Q: What does r2SCAN+rVV10 on rescaled PBEsol geometries give for the crystal surface cut parallel to the (2 -1 1) plane of cubic RuAl (ruthenium monoaluminide) (Pm-3m, cubic) (unreconstructed, vicinal to Al-ended (100), second lowest-energy edge termination in PBEsol at midway chemical potentials, whose least coordinated atom is Al with 4 neighbours, with 1 more Al atom per period than the crystal and its terraces would have) (remark: not checked against measurements)?
A: The work function is 4.19 eV.